DFT results

With HSE06 ΔSCF, we obtain for a C atom (bonded to 1 H at 1.08 Å and 3 C at 1.62 to 1.66 Å; 1.2 Å from the defect's centre; 0.9 Å into the 4H-SiC from the interface at the Si face (0001) of 4H-SiC) at a regular C-C bond with added 2 F (charge -2; 0.2 Å into the amorphous SiO2 from the interface at the Si face (0001) of 4H-SiC) in a stack of SiO2 on the polar planes of SiC (4H polytype, model 4) (remark: atoms' shifts narrowly missed their lab check; one small model of the interface; the passivant doesn't stay bonded at the defect) a ΔE_B(C 1s) relative to the mean E_B inside the 4H-SiC without the defect of 1.40 eV.

With rev-vdW-DF2//r²SCAN+rVV10, we obtain for the etch step (*Si)SiI3 + I(g) → *Si• + SiI4(g) (I• breaking the last Si-Si back bond; once the site has reacted with 2 HI) on Si(111), with one H on each top Si atom (1.15 nm² cell) (remark: r2SCAN+rVV10 missed its lab check on barriers; its electronic state is in doubt; other bonds change too; semilocal DFT tends to lower or remove radicals' barriers; the path was followed in a higher electronic state; without the halogen atom's spin-orbit coupling) a relative energy of the transition state, with the separated reactants as zero of 0.32 eV.